Calculated properties

Ni₄MnSi₄Ge₂ (space group C2, #5) by DFT-PBEsol => N(E) within ~0.4 eV of EF 0.417 states/eV per atom, degree of spin polarisation around EF -17.10 %, maximum site-projected spin moment 3.576 μ_B, ΔH_mix relative to MnNi₄Ge₆ (I4̄2m) and MnNi₄Si₆ (I4̄2m) 6.915 meV/atom
RbKPt2O4 (space group Amm2), (010) surface, 11.8 Å film by DFT (LDA) (remark: doubtful) => work function 3.77 eV
AsSeCl (space group P63mc) by HSE06+D3(BJ) => me* 0.29 m₀
ordered CdS₀.₂₅Se₀.₇₅ (space group Amm2, #38), neutral antisite S on the Se sublattice (site 1 of 2), supercell size: 32 atoms by DFT-r2SCAN => mean outward displacement of first-shell atoms from the defect site -0.084 Å, maximum host-atom displacement 0.091 Å